We ran PBEsol on SrAu2MgSn (I-4m2) (on the lattice of SrAu2ZnSn) and found that its density of states within about 0.2 eV of the Fermi level is 0.544 states/eV per atom, its Drude plasma energy (mean over directions) is 5.144 eV, its Drude plasma energy (in the basal plane) is 5.140 eV, its Drude plasma energy (along c) is 5.154 eV, its resistivity times mean free path, ρλ (mean over directions) is 12.97 10⁻¹⁶ Ω m² and its resistivity times mean free path, ρλ (in the basal plane) is 12.21 10⁻¹⁶ Ω m².
When FePdPt2 (P4/mmm, tetragonal) (+1.5% axial strain in the [110] direction) is calculated with LAK, the density of states within about 0.2 eV of the Fermi level is 0.547 states/eV per atom, the mean Fermi velocity is 4.421 10⁵ m/s and the largest spin moment on one atom is 3.572 μB.
We ran HSE06 on SrScIr4 (F-43m) (on the lattice of SrYIr4) and found that its density of states within about 0.2 eV of the Fermi level is 0.695 states/eV per atom.
We ran LDA on InGa3BSb5 (R3m, rhombohedral) and found that its density of states within about 0.2 eV of the Fermi level is 0.057 states/eV per atom.
We ran LAK on SnCd3SSe3 (R3m, rhombohedral) (at 0.5 GPa) and found that its density of states within about 0.2 eV of the Fermi level is 0.081 states/eV per atom.
We ran r²SCAN on ZrTa2C (P63/mmc) and found that its density of states within about 0.2 eV of the Fermi level is 0.896 states/eV per atom.
We ran optB88-vdW on Zr2ZnSi (P4/mmm, tetragonal) and found that its density of states within about 0.2 eV of the Fermi level is 0.798 states/eV per atom and its mean Fermi velocity is 4.063 10⁵ m/s.
When CdCu2SnTe3Se (Cm) is calculated with LDA, the density of states within about 0.2 eV of the Fermi level is 0.063 states/eV per atom.
We ran PBEsol on NiAs-type SnCu and found that its density of states within about 0.2 eV of the Fermi level is 0.328 states/eV per atom, its mean Fermi velocity is 11.56 10⁵ m/s, its Drude plasma energy (mean over directions) is 8.246 eV, its Drude plasma energy (in the basal plane) is 8.560 eV, its Drude plasma energy (along c) is 7.579 eV and its resistivity times mean free path, ρλ (mean over directions) is 8.906 10⁻¹⁶ Ω m².
We ran SCAN on Nb4CuGa (I422, tetragonal) and found that its density of states within about 0.2 eV of the Fermi level is 0.750 states/eV per atom.
When Cd2PtAg (P4/mmm, tetragonal) is calculated with optB88-vdW, the density of states within about 0.2 eV of the Fermi level is 0.308 states/eV per atom.
When WRu2Ni (I4/mmm, tetragonal) (same cell size and shape as WCo2Ni) is calculated with SCAN, the density of states within about 0.2 eV of the Fermi level is 0.814 states/eV per atom, the mean Fermi velocity is 4.924 10⁵ m/s and the largest spin moment on one atom is 0.000 μB.
When diyttrium carbide (P-3m1, trigonal) is calculated with r2SCAN+D3(BJ)-ATM, the density of states within about 0.2 eV of the Fermi level is 0.855 states/eV per atom, the mean Fermi velocity is 2.304 10⁵ m/s, the Drude plasma energy (mean over directions) is 2.573 eV, the Drude plasma energy (in the basal plane) is 2.790 eV, the Drude plasma energy (along c) is 2.071 eV and the resistivity times mean free path, ρλ (mean over directions) is 19.29 10⁻¹⁶ Ω m².
When TiVSeTe3 (P3m1, trigonal) is calculated with SOGGA, the density of states within about 0.2 eV of the Fermi level is 0.575 states/eV per atom, the spin polarisation near the Fermi level is -19.93 % and the largest spin moment on one atom is 0.925 μB.
We ran rSCAN on TaMoAs2 (Imm2, orthorhombic) (biaxial ε∥ = +2%, (100) plane) and found that its density of states within about 0.2 eV of the Fermi level is 0.363 states/eV per atom, its mean Fermi velocity is 4.595 10⁵ m/s, its energy relative to the unstrained cell is 12.77 meV/atom and its mean in-plane stress, positive in tension is 6.085 GPa.
When Al2BiSe (R-3m, rhombohedral) is calculated with PBEsol+SOC, the density of states within about 0.2 eV of the Fermi level is 0.343 states/eV per atom.